Hg3SSeTe [Cm, #8] was studied in SevenNet-0 (machine-learned potential), where its compression modulus equals 39 GPa.